DFT results

1. Zr-Ir-Pt-Al compound Zr2Ir6Pt7Al5 in #123, (115) slab: r²SCAN work function Φ 5.05 eV